{"formula": "BaBi2", "sg": "Cmcm", "xc": "r2SCAN+rVV10", "E_f [eV/atom]": -0.8}
{"formula": "Zn8Ti7SiN16", "sg": "P1", "xc": "r2SCANh", "net spin moment [μB/atom]": 0.0}
{"formula": "Tl2GeF6", "sg": "Fm-3m", "xc": "DFT (r2SCAN)", "position of the hole polaron level relative to the valence band edge [eV]": 3.57, "hole self-trapping energy [eV]": 1.497}
{"formula": "LaCuW2O8", "sg": "P-1", "case": "oxygen-site nitrogen", "xc": "the study of a defect in DD-RSH-CAM (on r2SCAN's structures)", "DD-RSH-CAM acceptor ionisation energy of the defect, measured from the valence band edge [eV]": 2.62}
{"formula": "LaCu2Al3", "sg": "P6/mmm", "xc": "DFT (r2SCAN)", "net spin moment [μB/atom]": 0.0}
{"formula": "zinc blende CdSe(110) surface", "lab value": "CdSe (wurtzite, P63mc): ionisation energy = 6.62 eV ((110) face, photothreshold), electron affinity = 4.95 eV (300 K)", "xc": "band alignment in G0W0 (on r2SCAN's bands)", "G₀W₀ ionisation potential (IP) [eV]": 6.81, "E_vac − E_CBM (G0W0, most stable face) [eV]": 5.07}
{"formula": "V20Si4C7As(102) surface", "sg": "Cmm2", "xc": "DFT (r2SCAN)", "E_surf [J m-2]": 2.6}
{"formula": "Y2Ni12As7(10-10) surface", "sg": "P-6", "xc": "RPBE", "RPBE adsorption energy of H [eV]": -0.65, "RPBE adsorption energy of S [eV]": -2.01, "hydrogen adsorption energy minus sulfur adsorption energy calculated with the RPBE functional [eV]": 1.36}
{"formula": "Sc3VO6", "sg": "R-3", "xc": "r2SCAN+rVV10", "remark": "the magnetic order is undecided", "maximum local magnetic moment [μ_B]": 1.52, "magnetic polarization J [T]": 0.20, "energy by which FM order is favored over the best competing order [meV per magnetic atom]": 1}
{"formula": "Zn8Te7S", "sg": "F-43m", "xc": "hybrid DFT (HSE06)", "hole Fermi surface complexity factor (HSE06)": 2.0, "smallest principal hole effective mass (HSE06) [m0]": 0.47, "largest eigenvalue of the HSE06 hole effective mass tensor [m0]": 0.47, "minimum same-k energy spacing between the topmost valence band and the next near the valence band maximum in HSE06 [eV]": 0.00, "assured hole Fermi surface complexity factor (HSE06)": 2.0, "assured DOS mass md* for holes from HSE06 [m0]": 0.74}
{"formula": "Al32AsN31", "sg": "P-43m", "xc": "DFT (r2SCAN)", "E_f [eV/atom]": -1.5}
{"formula": "ScHf5N6", "sg": "C2/m", "case": "S in dilute solid solution", "xc": "DFT (r2SCAN)", "N-site substitutional solution enthalpy of S [eV]": -0.56, "N-site substitutional solution enthalpy of S at solute saturation [eV]": 2.55, "volume change per S atom substituting for N [Å3]": 10.9}
{"formula": "Nb5Si3(101) surface", "sg": "I4/mcm", "xc": "DFT (r2SCAN)", "work function [eV]": 3.9}
{"formula": "Sc6CoNi2", "sg": "I4/mcm", "xc": "DFT (r2SCAN)", "mass per unit volume [g/cc]": 4.35, "ΔE vs. competing phases [meV/atom]": 57, "cohesive energy [eV/atom]": 4.48, "N(EF) [per eV per atom]": 0.85}
{"formula": "Cu2BeGeSe4", "sg": "I-4", "xc": "hybrid DFT (HSE06)", "calculated band gap [eV]": 1.4}
{"formula": "NiWO4", "sg": "P2/c", "xc": "r2SCAN+rVV10", "net spin moment [μB/atom]": 0.0}